Calculated properties

- α-Al$_2$O$_3$, Ge$_{\mathrm{Al}}$ defect: G₀W₀@r2SCAN + r2SCAN relaxation energies (remark: the host's gap may be too narrow; not converged with the cell's size; not checked against measurements) (-/+) CTL above the VBM 6.39 eV
- wurtzite AlN (P63mc), Hg on Al's site, net spin 1 μB at charge 0 and 0 μB at charge -1: HISS (remark: this method missed its lab check) (-/0) CTL above the VBM 1.59 eV, (-/0) CTL below the CBM 5.03 eV
- interstitial Hf inside the layer in free-standing monolayer 1T-HfS2: r2SCAN+rVV10 (remark: a carrier spreads over the cell; the same atoms are lower as another defect; such values missed their lab check) (0/+) CTL above the VBM 1.42 eV, (0/+) CTL below the CBM 0.21 eV, vacuum-referenced (+1/0) charge transition level -5.29 eV
- 4H-SiC (P63mc), Cu on Si's site, on the hexagonal site of Si, net spin 2 μB at charge -1 and 1 μB at charge -2: DD-r2SCAN (2-/-) CTL above the VBM 2.05 eV, (2-/-) CTL below the CBM 1.45 eV